Simulation summary

## K$_3$AsSe$_4$ in #161, hydrogen at an interstitial site
r²SCAN+rVV10, against HSE06's band edges results
defect's donor level, below the conduction-band bottom: 0.99 eV
interstitial hydrogen's acceptor level above the valence-band top: 1.27 eV
defect's deepest level, from the nearer band edge: 0.99 eV

## Rb2BeS2 in Ibam, P on S's site
r²SCAN+rVV10, against HSE06's band edges results
defect's donor level, below the conduction-band bottom: 2.94 eV
dopant's acceptor level above the valence-band top: 1.93 eV
defect's deepest level, from the nearer band edge: 1.93 eV

## Tl$_4$UO$_5$ in #87, nitrogen at the oxygen position
r²SCAN, against HSE06's band edges results
defect's donor level, below the conduction-band bottom: 1.92 eV
dopant acceptor level above the valence-band top: 0.56 eV
defect's deepest level, from the nearer band edge: 0.56 eV

## NaAsSe2 in Cc, interstitial H
r²SCAN+rVV10, against HSE06's band edges results
defect's donor level, below the conduction-band bottom: 0.73 eV
interstitial hydrogen's acceptor level above the valence-band top: 1.02 eV
defect's deepest level, from the nearer band edge: 0.73 eV

## ZnBeSe$_2$ in #33, lithium at the beryllium position
r²SCAN+rVV10, against HSE06's band edges results
defect's donor level, below the conduction-band bottom: 3.70 eV

## LiCu$_2$I$_3$ in #44, hydrogen at an interstitial site
r²SCAN+rVV10, against HSE06's band edges results
defect's donor level, below the conduction-band bottom: 3.06 eV
interstitial hydrogen's acceptor level above the valence-band top: 1.02 eV
defect's deepest level, from the nearer band edge: 1.02 eV

## TlAsSe2 in P1, interstitial H
r²SCAN, against HSE06's band edges results
defect's donor level, below the conduction-band bottom: 1.06 eV
interstitial hydrogen's acceptor level above the valence-band top: 0.80 eV
defect's deepest level, from the nearer band edge: 0.80 eV

## Zn3S2Cl2 in Cm, Li on Zn's site
r²SCAN, against HSE06's band edges results
defect's donor level, below the conduction-band bottom: 3.62 eV
dopant's acceptor level above the valence-band top: 0.64 eV
defect's deepest level, from the nearer band edge: 0.64 eV

## RbNbCl$_6$ in #15, zirconium at the niobium position
r²SCAN, against HSE06's band edges results
defect's donor level, below the conduction-band bottom: 2.67 eV
defect's acceptor level, above the valence-band top: 1.12 eV
defect's deepest level, from the nearer band edge: 1.12 eV

## zinc-blende boron arsenide, hydrogen at an interstitial site
r²SCAN, against HSE06's band edges results
defect's donor level, below the conduction-band bottom: 1.13 eV
interstitial hydrogen's acceptor level above the valence-band top: 1.13 eV
defect's deepest level, from the nearer band edge: 0.71 eV

## K$_2$Be$_3$S$_4$ in #72, phosphorus at the sulfur position
r²SCAN, against HSE06's band edges results
defect's donor level, below the conduction-band bottom: 3.13 eV
dopant's acceptor level above the valence-band top: 2.00 eV
defect's deepest level, from the nearer band edge: 2.00 eV

## Ba$_2$YAlPo$_5$ in #36, hydrogen at an interstitial site
r²SCAN+rVV10, against HSE06's band edges results
defect's donor level, below the conduction-band bottom: 0.56 eV
defect's acceptor level, above the valence-band top: 0.58 eV
defect's deepest level, from the nearer band edge: 0.56 eV